Simulation summary

According to r2SCAN+rVV10, BeI4Li2 (I-42m) has a ΔEf of -1.0 eV/atom.